DFT results

copper thallium telluride Cu2TlTe2 (space group I4/mmm); DFT (r2SCAN); DOS near EF (about ±0.4 eV) 0.364 states/eV per atom
Sc2PCl3 (space group P4/mmm); DFT (PBEsol); DOS near EF (about ±0.4 eV) 0.283 states/eV per atom
ordered In0.5Ga0.5Sb (space group Cm); TPSS; DOS near EF (about ±0.4 eV) 0.053 states/eV per atom
TiW intermetallic (space group Pm-3m), neutral tungsten vacancy defect, 32-atom supercell; DFT (PBEsol); DOS near EF (about ±0.4 eV) 1.405 states/eV per atom
RuPt3 intermetallic (space group Imm2); DFT (r2SCAN); DOS near EF (about ±0.4 eV) 1.427 states/eV per atom
titanium platinum nickel silicide Ti2PtNiSi2 (space group P2_1/m); DFT (PBEsol); DOS near EF (about ±0.4 eV) 0.509 states/eV per atom
InGa2As2Bi (space group P3m1), tellurium substituting for bismuth, substitution level 1/4; DFT-LDA; DOS near EF (about ±0.4 eV) 0.205 states/eV per atom
titanium indium nitride Ti2InN3 (space group P-3m1); DFT (PBEsol); DOS near EF (about ±0.4 eV) 0.285 states/eV per atom
ordered TaWGe0.5Si3.5 (space group Cm); DFT (PBEsol); DOS near EF (about ±0.4 eV) 0.238 states/eV per atom
ruthenium palladium nickel silicide Ru4PdNi3Si4 (space group Pm), neutral antisite palladium on the silicon sublattice (next to 2 Ni, 2 Pd and 5 Ru), 24-atom supercell; rev-vdW-DF2; DOS near EF (about ±0.4 eV) 0.814 states/eV per atom
ordered TiGa0.5Al0.5 (space group Cmmm), neutral gallium vacancy defect, +0.75% biaxial strain in the (100) plane ({100} in the parent tetragonal cell), 32-atom supercell; DFT (PBE); DOS near EF (about ±0.4 eV) 0.862 states/eV per atom
ordered Ta0.5Nb0.5WSe4 (space group Pmm2); rSCAN; DOS near EF (about ±0.4 eV) 0.358 states/eV per atom
ordered SnSTe0.5Se0.5 (space group P3m1), neutral selenium vacancy defect (site 2 of 2), 36-atom supercell; DFT-LDA; DOS near EF (about ±0.4 eV) 0.296 states/eV per atom
RuPt intermetallic (space group C2/m); DFT (PBE); DOS near EF (about ±0.4 eV) 1.296 states/eV per atom
titanium iridium platinum silicide Ti2IrPtSi4 (space group Pm), magnesium substituting for titanium (site 2 of 2), substitution level 1/8; DFT (PBEsol); DOS near EF (about ±0.4 eV) 0.449 states/eV per atom
Fe3CoB2 (space group Fmm2), Mn substituting for Fe (next to 4 B, 3 Co and 8 Fe), under +1.6% of biaxial strain in the (010) plane ({110} on the underlying tetragonal axes), 8.33% Mn; DFT (r2SCAN); DOS near EF (about ±0.4 eV) 0.559 states/eV per atom; spin polarization near the Fermi level -36.55 %; net μ_spin per cell 31.82 μB; largest atomic spin magnetic moment 2.452 μB